DFT results

Ba2CaTi3O9 (space group P4/mmm), (001) in-plane biaxial strain of +1.5% / GGA-PBE / lattice strain perpendicular to the (001) planes -0.976 %
Ca3La3Sn2 (space group Pmmm) / optB88-vdW / incompressibility 35 GPa
Ag6ZnSi (space group Pmm2) / PET-OMat-S (machine-learned potential) / E_f 0.1 eV/atom
MgTi2O5 (space group Cmc21) / revPBE / theoretical energy band gap 2.8 eV [observed: MgTi2O5 (pseudobrookite, Cmcm): band gap 3.4 eV]